We ran r²SCAN+rVV10 on Cs2KInBi2 (space group Ibam) and found that its ΔHf is -0.56 eV per atom.
When Ca2MgZnBi4 (space group I-4m2) is calculated with r²SCAN+rVV10, the mean imaginary dielectric constant ε₂ due to interband transitions at wavelengths of 800 to 2500 nm is 6.6.
When Rb2Cu3CoF12 (space group C2/m) is calculated with HSE06, the calculated direct band gap is 0.13 eV.
When Hf4CuGa3 (space group Pmm2) is calculated with r2SCAN, the volume-normalised absorption cross-section of a small spherical particle in water over 400–700 nm is 20 μm²/μm³ and the volume-normalised absorption cross-section of a small spherical particle in water over 700–1350 nm is 6.7 μm²/μm³.
We ran HSE06 on ZnSb2O3Cl2 (space group Pnma) and found that its calculated E_gap is 4.99 eV.
We ran r2SCAN on SrAu2In2 (space group P4/nmm) and found that its hyperbolic window width is 0.00 eV and its mean imaginary dielectric constant ε₂ due to interband transitions at wavelengths of 800 to 2500 nm is 36.
When Sr4(CN2)N2 (space group Pnma) is calculated with r2SCAN, the ⟨q_Bader⟩(Sr) is 1.42 e, the ⟨q_Bader⟩(C) is 1.56 e and the ⟨q_Bader⟩(N) is -1.81 e.
When Sr3Ca12La (space group P4/mmm) is calculated with r2SCAN, the mean Bader basin volume V_Bader of Sr is 33.0 Å3, the mean Bader basin volume V_Bader of Ca is 44.3 Å3 and the mean Bader basin volume V_Bader of La is 97.7 Å3.
When AgInTeS (space group Cc) is calculated with r²SCAN+rVV10, the electric field gradient (EFG) Vzz at silver nuclei is 4.85 ×10²¹ V/m², the silver electric field gradient (EFG) asymmetry parameter is 0.86, the electric field gradient (EFG) Vzz at indium nuclei is 0.79 ×10²¹ V/m², the indium electric field gradient (EFG) asymmetry parameter is 0.88, the magnitude of CQ(In) is 14.8 MHz and the In NQR frequency ν_NQR (highest line) is 2.31 MHz.
We ran r2SCAN on Li2SiF6 (space group P42/mnm) and found that its ΔHf is -3.38 eV per atom. Experimentally, Li2SiF6 (P321) has a formation enthalpy of -704.4 kcal/mol (298 K).
We ran r2SCAN on SrLa2Zn9 (space group R-3m) and found that its reflectance at a wavelength of 450 nm is 64 %, its reflectance at a wavelength of 550 nm is 64 %, its reflectance at a wavelength of 633 nm is 63 % and its reflectance at a wavelength of 650 nm is 63 %.
We ran r2SCAN on LaIrSn5 (space group P4/mmm) and found that its volume-normalised absorption cross-section of a small spherical particle in water over 400–700 nm is 11 μm²/μm³ and its volume-normalised absorption cross-section of a small spherical particle in water over 700–1350 nm is 3.7 μm²/μm³.
We ran r2SCAN on TaPd2Au6 (space group C2/m) and found that its unscreened plasma energy of the conduction electrons is 3.75 eV, its minimum unscreened ħω_p over polarizations is 3.53 eV, its solar absorptance of an opaque sample is 40 %, its T_lum (film thickness 10 nm) is 14 %, its hyperbolic window width is 0.00 eV and its mean imaginary dielectric constant ε₂ due to interband transitions at wavelengths of 800 to 2500 nm is 35.
When C16H12Br2CuN8 (space group P-1) is calculated with r²SCAN+rVV10, the energy separation between the spin-up and spin-down valence band maxima is 0.48 eV and the opposite-spin CBM relative to the overall CBM is 1.26 eV.
When AlCrSe3 (space group Cmc21) is calculated with r²SCAN+rVV10, the linear pressure coefficient of Eg is -85.1 meV/GPa, the calculated dE_g/d ln V is 2.89 eV, the calculated hydrostatic deformation potential of the lowest direct gap (dE/d ln V) is 3.06 eV, the logarithmic volume derivative of the magnetic moment is 0.22 and the bulk modulus (K) is 33.9 GPa.
When Sr2YAu2 (space group P4/mbm) is calculated with r2SCAN, the 4d orbital population per Y atom (occupied states) is 2.1, the barycentre of the filled part of the Y 4d band referenced to the Fermi energy is -1.60 eV, the 5d orbital population per Au atom (occupied states) is 9.8 and the barycentre of the filled part of the Au 5d band referenced to the Fermi energy is -4.88 eV.